Calculated properties

Calculations on Nb3AuGa2 in Cmmm with r2SCAN meta-GGA yield a ρλ figure of merit along the worst transport axis of 25.8 ×10⁻¹⁶ Ω m².
Calculations on Te4 Ti3 in P6₃/m, hexagonal with r2SCAN+rVV10 yield a ρλ figure of merit along the worst transport axis of 119 ×10⁻¹⁶ Ω m² and a spin polarization of the current of -7 %.
Calculations on C2 Sn1 Te1 Ti4 in P6̄m2, hexagonal with r2SCAN meta-GGA yield a ρλ figure of merit along the worst transport axis of 48.2 ×10⁻¹⁶ Ω m².
With r2SCAN meta-GGA, we obtain for La2 Ni1 Si3 in Fmmm, orthorhombic a ρλ figure of merit along the worst transport axis of 24.8 ×10⁻¹⁶ Ω m².
With r2SCAN+rVV10, we obtain for Ag1 Eu1 Ra1 S3 in C2/m, monoclinic a ρλ figure of merit along the worst transport axis of 128 ×10⁻¹⁶ Ω m² and a spin polarization of the current of 97 %.
Calculations on Tb3ReB7 in Cmcm with r2SCAN meta-GGA yield a ρλ figure of merit along the worst transport axis of 47.8 ×10⁻¹⁶ Ω m².
Calculations on Ga2 Pd1 Sn1 in P2₁/m, monoclinic with r2SCAN meta-GGA yield a ρλ figure of merit along the worst transport axis of 13.5 ×10⁻¹⁶ Ω m².
With r2SCAN meta-GGA, we obtain for Ca1 La1 Zn3 in Cmcm, orthorhombic a ρλ figure of merit along the worst transport axis of 34.7 ×10⁻¹⁶ Ω m².
With r2SCAN+rVV10, we obtain for Sn4AsSe6 in Cc a ρλ figure of merit along the worst transport axis of 190 ×10⁻¹⁶ Ω m².
Calculations on Ga1 Mg3 Pt2 Y3 in P6̄2m, hexagonal with r2SCAN meta-GGA yield a ρλ figure of merit along the worst transport axis of 32.1 ×10⁻¹⁶ Ω m².
With r2SCAN meta-GGA, we obtain for C3 In3 Sc4 W2 in C2/c, monoclinic a ρλ figure of merit along the worst transport axis of 109 ×10⁻¹⁶ Ω m².
Calculations on Ag1 Mg4 Y1 in P6̄2m, hexagonal with r2SCAN meta-GGA yield a ρλ figure of merit along the worst transport axis of 25.6 ×10⁻¹⁶ Ω m².
With r2SCAN+rVV10, we obtain for Nb1 Os1 Te4 in Pmn2₁, orthorhombic a ρλ figure of merit along the worst transport axis of 148 ×10⁻¹⁶ Ω m².
Calculations on Ir1 Si2 Zr1 in Cmcm, orthorhombic with r2SCAN meta-GGA yield a ρλ figure of merit along the worst transport axis of 24.3 ×10⁻¹⁶ Ω m².
Calculations on Ag3 Zn1 in C2/m, monoclinic with r2SCAN meta-GGA yield a ρλ figure of merit along the worst transport axis of 9.69 ×10⁻¹⁶ Ω m².
With r2SCAN meta-GGA, we obtain for Pd13In5 in C2/m a ρλ figure of merit along the worst transport axis of 27.3 ×10⁻¹⁶ Ω m².